Calculated properties

We ran HISS on substitutional sulfur on the oxygen site (S_O) in alpha-quartz germania (space group P3_121) (net spin moment: 0 μB for charge +2, 1 μB for charge +1, metastable defect configuration for charge +1) (remark: it has rearranged away from the named sites; the same atoms are lower as another defect; such values missed their lab check) and found that its full width at half maximum of the emission band at 0 K for electron capture at charge +2 is 0.47 eV and its emission linewidth at 0 K for hole capture by the +1 charge state is 0.47 eV.
We ran PBEsol on HSE06 geometries on the lutetium-tungsten pair (Lu_Hf–W_Hf) in monoclinic hafnia (space group P2_1/c) (charge 0, spin 1/2, about C1 symmetry, nucleus: Hf with 7 O at 2.04 to 2.23 Å, 3.41 Å from the atom with the most spin) (remark: hardly checked against measurements for such a metal; the isotropic part lacks core polarization) and found that its isotropic hyperfine coupling constant of ¹⁷⁷Hf is 30.4 MHz and its ¹⁷⁷Hf anisotropic hyperfine parameter b (A∥ = a + 2b) is 1.07 MHz.